First-principles data

Ta_Ru in a-Ru50Ti50, avg. over sites by r2SCAN meta-GGA (remark: not checked against measurements; a learned potential made the glass; only 2 sites gave a value; sites were chosen for an easy hop of the host's atom) -> barrier to jump into a neighbouring Ru vacancy 0.70 eV
a shorted capacitor of polar (Pca21) Hf0.5Zr0.5O2 (001) between Mo(110) electrodes, 8 cation planes thick, ordered alloy, bcc Mo strained to fit the film, abrupt single-domain model, polarization counted from cubic fluorite, with Sr in place of all the outermost cations and 1 O removed for each outermost cation at its top interface, polarized away from the top interface by LDA on r2SCAN+rVV10 geometries (remark: not checked against measurements) -> out-of-plane electric field E_film (negative if opposed to the polarization P) -3.7 MV/cm